Calculated properties

SiHCl<sub>2</sub> adsorbed on a CoSi(100) surface terminated by cobalt and silicon and already carrying 1.9 cyclopentadienyl ligands per square nanometer, slab area 1.56 × 10⁻¹⁴ cm² per cell | rev-vdW-DF2 (remark: this method missed its lab check on clean surfaces) | formation energy taking HCl(g), SiH<sub>4</sub>(g) and H<sub>2</sub>(g) as reference states -3.21 eV
monoclinic ZrO2 (space group P21/c), Ca on Zr's site next to Cl on O's site, charge -2, spin 1/2, on the O site with 3 Zr at a mean 2.09 Å, about C1 symmetry, nucleus: Zr with 6 O at 2.05 to 2.29 Å and 1 Cl at 2.47 Å, with the most spin | DD-PBE0 on HSE06 geometries | site spin magnetisation (Voronoi-cell integration) 0.383 electrons
non-crystalline InGaZnO<sub>4</sub> formed by cooling at 3 kelvin per picosecond, O atom (bonded to 2 In and 2 Ga; 2.73 Å from the defect) at an O vacancy holding one H (charge -1; as H on metal; the missing O was bonded to 3 Ga; nearest metals Ga at 1.7 Å, Ga at 2.0 Å, Ga at 2.2 Å, Ga at 3.0 Å and Zn at 3.3 Å) | HSE06 on r²SCAN geometries (remark: such values missed their lab check; a learned potential made the glass; metals trap two of the electrons, and in HSE06 such forms are almost never as stable as charge +1) | NQCC C_Q for ¹⁷O 4.60 MHz
HfO<sub>2</sub>(001) (monoclinic, fluorinated, bridging F: 7.6 nm⁻²), O atom (bonded to C; one of 4 alike) of intact adsorbed Mo(CO)6, surface coverage 0.95 nm⁻² | r²SCAN ΔSCF on r²SCAN+rVV10 geometries (remark: its lab check passed, but had no case like this; one of several forms of this termination; the surface is metastable, as it has a lower form) | BE(O 1s) relative to E<sub>vac</sub> of the surface prior to adsorption (single-line experimental calibration) 539.90 eV | oxygen 1s core-electron binding energy shift (ΔCEBE) from the same level in the substrate 3.46 eV | initial-state term of ΔE<sub>B</sub>(O 1s) relative to the substrate line 2.55 eV | relaxation contribution to the O 1s chemical shift with respect to the substrate peak 0.91 eV
OH adsorbed on Si(111), with one OH on each top Si atom, coverage 0.87 per nm², intact | r²SCAN+rVV10 (remark: an idealized termination; a bond of the surface opens) | length of the shortest adsorbate-to-surface O-Si bond 1.67 Å | minimum H···O distance of the O–H···O hydrogen bonds donated by the adsorbate 1.77 Å | largest-magnitude change in O-H bond length on adsorption (signed) 0.005 Å
amorphous Ga<sub>2</sub>O<sub>3</sub> (a-Ga<sub>2</sub>O<sub>3</sub>), O atom (bonded to 3 Ga; 3.73 Å from the defect) at an O vacancy holding one H (charge -1; as H on metal; the missing O was bonded to 3 Ga; nearest metals Ga at 1.7 Å, Ga at 1.9 Å, Ga at 2.1 Å, Ga at 3.1 Å and Ga at 3.3 Å) | DFT-r2SCAN (remark: such values missed their lab check; a learned potential made the glass; metals trap two of the electrons; includes a lasting rearrangement of the glass) | NQCC C_Q for ¹⁷O 4.92 MHz | EFG asymmetry parameter η 0.47
In-Ga-Zn oxide (amorphous, 5:1:3 metal atomic ratio), 11 O atoms (those within 4 Å of the defect) at an O vacancy (charge +2; the missing O was bonded to 2 In and 2 Zn; nearest metals In at 2.1 Å, Zn at 2.4 Å, In at 2.6 Å, Zn at 2.8 Å and Zn at 2.8 Å) | DFT-r2SCAN (remark: not checked against measurements; a learned potential made the glass; includes a lasting rearrangement of the glass; without the cell's charged background, about 0.2 eV higher per unit of positive charge) | initial-state contribution to the mean oxygen 1s binding-energy shift from the same atoms in the absence of the defect 0.12 eV
periclase (MgO), titanium–fluorine complex (Ti<sub>Mg</sub>–F<sub>O</sub>), charge +1, spin 1, about C4v symmetry, nucleus: Ti with 5 O at 2.13 to 2.16 Å and 1 F at 2.24 Å, part of the defect and with the most spin | DD-PBE0 on HSE06 geometries (remark: not checked against measurements) | quadrupole coupling constant eQV_zz/h for titanium-47 -14.6 MHz